First-principles data

[r2SCAN with HSE06 band edges] Pb4O8BP [P2_1/c], H interstitial defect (H_i), Δμ at the growth limit of lowest defect ΔHf: formation energy with the Fermi level at midgap = 0.61 eV
[r2SCAN with HSE06 band edges] ordered AgAlTe0.5S1.5 [C2], Te-on-Al antisite (TeAl), Δμ at the growth limit of lowest defect ΔHf: formation energy with the Fermi level at midgap = 2.44 eV
[r2SCAN with HSE06 band edges] SnCa6O8 [Fm-3m], native Sn interstitial (Sn_i), Δμ at the growth limit of lowest defect ΔHf: formation energy with the Fermi level at midgap = 0.45 eV
[r2SCAN with HSE06 band edges] zinc aluminum selenide [I-4], H interstitial defect (H_i), Δμ at the growth limit of lowest defect ΔHf: formation energy with the Fermi level at midgap = 1.66 eV
[r2SCAN+rVV10 with HSE06 band edges] indium(II) telluride [R-3m], I incorporated on the Te sublattice (ITe), Δμ at the growth limit of lowest defect ΔHf (remark: further charges may be stable): formation energy with the Fermi level at midgap = 0.87 eV
[r2SCAN with HSE06 band edges] CoSbS3 [Pnma], Co-on-Sb antisite (CoSb), Δμ at the growth limit of lowest defect ΔHf: formation energy with the Fermi level at midgap = 1.13 eV
[r2SCAN+rVV10 with HSE06 band edges] ordered CuIn0.5Al0.5Te2 [I-4], In-on-Al antisite (InAl), Δμ at the growth limit of lowest defect ΔHf: formation energy with the Fermi level at midgap = 0.04 eV
[r2SCAN with HSE06 band edges] TlCdN3O6 [R3], Tl-on-Cd antisite (TlCd), in equilibrium with the host's decomposition products (remark: further charges may be stable): formation energy with the Fermi level at midgap = 1.09 eV
[r2SCAN with HSE06 band edges] GaPSeS3 [P1], N incorporated on the Se sublattice (NSe), Δμ at the growth limit of lowest defect ΔHf (remark: further charges may be stable): formation energy with the Fermi level at midgap = 1.84 eV
[r2SCAN+rVV10 with HSE06 band edges] kawazulite (Bi2Te2Se), N incorporated on the Te sublattice (NTe), Δμ at the growth limit of lowest defect ΔHf: formation energy with the Fermi level at midgap = 3.06 eV
[r2SCAN with HSE06 band edges] CaTa2O21P6 [C2/m], N incorporated on the O sublattice (NO), Wyckoff position 8j (0.09, 0.38, 0.97), chemical potential limit giving the lowest defect formation energy: formation energy with the Fermi level at midgap = 2.20 eV
[r2SCAN+rVV10 with HSE06 band edges] Mg2BrCl3 [R-3m], Al on Mg's site, site 9e at 0.5 0 0, in the growth that favours it most: formation energy with the Fermi level at midgap = 0.22 eV
[r2SCAN+rVV10 with HSE06 band edges] CdAg2GeTeSe3 [Cm], Te vacancy defect (VTe), Δμ at the growth limit of lowest defect ΔHf (remark: further charges may be stable): formation energy with the Fermi level at midgap = 1.48 eV
[r2SCAN with HSE06 band edges] Y2SrSi3O10 [P-1], Sr vacancy defect (VSr), Δμ at the growth limit of lowest defect ΔHf: formation energy with the Fermi level at midgap = 0.61 eV
[r2SCAN with HSE06 band edges] ordered Sc0.125Al0.875N [Cm], native N interstitial (N_i), Δμ at the growth limit of lowest defect ΔHf: formation energy with the Fermi level at midgap = 4.75 eV
[r2SCAN with HSE06 band edges] Ta3La2O8S2 [Pnnm], C incorporated on the O sublattice (CO), 4g (0.13, 0.55, 0), in the defect's most favourable growth limit (remark: further charges may be stable): formation energy with the Fermi level at midgap = 2.02 eV